Computed values

With r2SCAN+rVV10, we obtain for YOF(0001) on top of Ba3V2O8(0001) a work per unit area to separate the interface into two free surfaces of 0.276 J m⁻², a smallest cross-interface atomic separation of 2.83 Å and a dipole potential step across the interface of 0.376 eV.

Calculations on R-3m Sb2Te3(0001) on P63mc AlN(11-20) with r2SCAN+rVV10 yield a work per unit area to separate the interface into two free surfaces of 0.472 J m⁻², a smallest cross-interface atomic separation of 2.87 Å and a dipole potential step across the interface of -0.484 eV.

Calculations on an amorphous SiO2/HfO2 stack with an oxide layer whose cations are 75% boron and 25% scandium with r2SCAN (remark: a learned potential made the glass) yield a Vt shift of -0.235 V, a thickness gain of 2.15 Å and an energy difference ΔE per cation relative to the parent oxide crystal of 0.131 eV.

With r2SCAN+rVV10 with HSE06 band edges, we obtain for a RbAu(110)/Ga2Te5(121) stack a valence band lineup (RbAu measured from Ga2Te5) of 0.599 eV and a conduction band lineup (RbAu measured from Ga2Te5) of -0.715 eV.